Calculated properties

Q: What does vdW-DF3-opt1 give for the monoclinic Zr2NiCu (001) surface (P21/m) (5.9 Å slab)?
A: The work function is 3.4 eV.

Task: estimate the r²SCAN result for the monoclinic Y2PdGe (010) surface (P21/m) (12.8 Å slab).
Answer: work function 3.3 eV